First-principles data

Within r²SCAN+rVV10, an O atom (bonded to H and C, and to Hf of the surface; donating an H bond to O) of intact adsorbed EtOH on hydroxylated monoclinic HfO2(001) surface (7.6 bridging OH/nm²) (surface coverage 0.95 nm⁻²) is found to have an O–H bond length of 0.99 Å, an O–C bond length of 1.45 Å, an O(adsorbate)-Hf(surface) bond distance of 2.35 Å, a H···acceptor distance of the hydrogen bond donated to O of 1.90 Å and a perpendicular height above the outermost heavy atom of the adsorbate-free substrate of 0.8 Å.
Within r²SCAN+rVV10, a surface O atom (bonded to 2 H and Ta; donating an H bond to O; 2.0 Å below the adsorbate-free surface's top heavy atom) beside reacted SiH2Cl2 (split into ClH2Si (on O) and Cl (on Ta)) on amorphous Ta2O5 with 4.7 OH per nm² (coverage 0.79 per nm²) (remark: one small patch, and a learned potential made the glass; the surface is metastable, as it has a lower form; other products may be lower) is found to have an O–H bond length of 0.97 Å, an O–Ta bond length of 2.28 Å and a H···acceptor distance of the hydrogen bond donated to O of 2.28 Å.
Within r²SCAN+rVV10, an O atom (in C4H13N2OZr; bonded to H and Zr; accepting an H bond from O) of the adsorbed product of the step O-Zr(NMe2)3* + H2O → O-Zr(NMe2)2(OH)* + HNMe2 (earlier: Zr(NMe2)4 binds at O-H and loses NMe2 as HNMe2) on hydroxylated (0001) surface of hexagonal La2O3 with 10.0 OH groups per nm² (surface coverage 0.83 nm⁻²) (remark: one of several forms of this termination; the surface is metastable, as it has a lower form; the product may have lower forms) is found to have an O–H bond length of 0.96 Å, an O–Zr bond length of 2.11 Å, a H···acceptor distance of the hydrogen bond accepted from O of 1.97 Å and a perpendicular height above the outermost heavy atom of the adsorbate-free substrate of 2.2 Å.
Within r²SCAN+rVV10, a surface O atom (bonded to H and Si, and to Al of the adsorbate; 0.1 Å below the adsorbate-free surface's top heavy atom) beside the adsorbed product of the step O-AlEt2* + O3 → O-AlEt(CH2CH2-OOOH)* (earlier: AlEt3 monomer binds at O-H and loses Et as C2H6) on α-cristobalite SiO2(101) with 4.9 single silanols per nm² (coverage 0.61 per nm²) (remark: the product may have lower forms) is found to have an O–H bond length of 0.97 Å, an O–Si bond length of 1.68 Å and an oxygen–aluminum bond distance to the adsorbate of 1.99 Å.
An O atom (in a molecule with no bond to the surface; bonded to H and C; donating an H bond to O) of intact adsorbed 2,2,6,6-tetramethyl-3,5-heptanedione (enol) on β-Si3N4(0001) (6.0 NH2/nm², 6.0 NH/nm²) (surface coverage 0.67 nm⁻²) was studied in r²SCAN+rVV10, where its O–H bond length equals 1.03 Å, its O–C bond length equals 1.32 Å, its H···acceptor distance of the hydrogen bond donated to O equals 1.48 Å and its perpendicular height above the outermost heavy atom of the adsorbate-free substrate equals 3.1 Å.
Within r²SCAN+rVV10, a surface O atom (bonded to H and Ga, and to Ti of the adsorbate; accepting an H bond from O, donating an H bond to O; 0.6 Å below the adsorbate-free surface's top heavy atom) beside the adsorbed product of the step O-H* + Ti(NMe2)4 → O-Ti(NMe2)3* + HNMe2 on OH-terminated β-Ga2O3(010) with 5.8 terminal and 5.8 bridging hydroxyls per nm² (surface coverage 0.73 nm⁻²) (remark: the product may have lower forms) is found to have an O–H bond length of 0.96 Å, an O–Ga bond length of 2.07 Å, an oxygen–titanium bond distance to the adsorbate of 2.14 Å, a H···acceptor distance of the hydrogen bond accepted from O of 1.51 Å and a H···acceptor distance of the hydrogen bond donated to O of 2.25 Å.
Within r²SCAN+rVV10, a surface O atom (bonded to H and 2 Al, and to Al of the adsorbate; donating 2 H bonds to O; 0.2 Å above the adsorbate-free surface's top heavy atom) beside intact adsorbed Al(iBu)3 on hydroxylated (0001) surface of α-Al2O3 with a bridging OH density of 15.3 nm⁻² (surface coverage 0.73 nm⁻²) is found to have an O–H bond length of 0.99 Å, a shortest O–Al bond of 1.90 Å, a maximum O–Al bond length of 2.21 Å, an oxygen–aluminum bond distance to the adsorbate of 1.95 Å and a minimum hydrogen–acceptor distance in hydrogen bonds donated to oxygen of 2.05 Å.